First-principles data

Crystal & Space group & Method & Remark & Energy of mixing from AsSeCl and AsTeCl in the C2/m structure [meV/atom] \\
\hline
As2TeSeCl2 & P-1, no. 2 & optB88-vdW & doubtful: the cell and its end members may not have kept one structure & 4.608 \\